Computed values

At the rev-vdW-DF2//r²SCAN+rVV10 level, the reaction In(NMe2)3* → In vacancy + In(NMe2)3(g) at a top In atom (originally bonded to 3 O and 3 F) on In2O3(111) (bixbyite, Ia-3, fluorinated surface, 3.4 F/nm²) (A = 1.78 nm² per surface cell) (remark: not checked against measurements; a state may be metastable) shows a ΔE_des of the etch product of 4.00 eV.
At the RPBE//r²SCAN+rVV10 level, the reaction Al(hfac)2* + F* → Al vacancy + AlF(hfac)2(g) at a top Al atom (originally bonded to 5 F) on amorphous-phase AlF3 (A = 1.39 nm² per surface cell) (remark: not checked against measurements; crowded by its periodic images; one site of one small amorphous model) shows a ΔE_des of the etch product of 0.87 eV.
At the r²SCAN+rVV10 level, the reaction CuI(PMe3)* → CuI(PMe3)(g) at the added Cu atom (originally bonded to 3 Cu) on Cu(111) with an adatom (1.37 nm² cell) (remark: not checked against measurements) shows a ΔE_des of the etch product of 2.56 eV.
According to RPBE//r²SCAN+rVV10, the reaction Zr(CH3)* + 3 F* → Zr vacancy + ZrF3(CH3)(g) at a top Zr atom (originally bonded to 6 F) on β-ZrF4 (100) surface (A = 1.54 nm² per surface cell) (remark: not checked against measurements) has a ΔE_des of the etch product of 0.47 eV.
According to HSE06-D3(BJ)//r²SCAN+rVV10, the reaction Hf(CO)2* + 4 F* → Hf vacancy + HfF4(CO)2(g) at a top Hf atom (originally bonded to 6 F) on (100) HfF4 (A = 1.52 nm² per surface cell) (remark: not checked against measurements) has a ΔE_des of the etch product of 3.37 eV.
At the RPBE//r²SCAN+rVV10 level, the reaction ZnCl2(CO)2* + 2 H* (on O) → Zn vacancy holding 2 H + ZnCl2(CO)2(g) at a top Zn atom (originally bonded to 3 O) on clean wurtzite ZnO(10-10) surface (A = 1.34 nm² per surface cell) (remark: not checked against measurements; a state may be metastable) shows a ΔE_des of the etch product of 1.46 eV.
At the RPBE//r²SCAN+rVV10 level, the reaction Al(PMe3)2* + 3 F* → Al vacancy + AlF3(PMe3)2(g) at a top Al atom (originally bonded to 2 O and 2 F) on amorphous Al2O3 with 7.2 F per nm² (1.11 nm² cell) (remark: not checked against measurements; a state may be metastable; crowded by its periodic images; one patch of a glass that a learned potential made; the surface is metastable, as it has a lower form) shows a ΔE_des of the etch product of 0.17 eV.
According to HSE06-D3(BJ)//r²SCAN+rVV10, the reaction Ca(Me2amd)2* + 2 H* (on O) → Ca vacancy holding 2 H + Ca(Me2amd)2(g) (Me2amd = N,N'-dimethylacetamidinate) at a top Ca atom (originally bonded to 5 O) on clean (100) surface of CaO (A = 1.37 nm² per surface cell) (remark: not checked against measurements; a state may be metastable) has a ΔE_des of the etch product of 4.35 eV.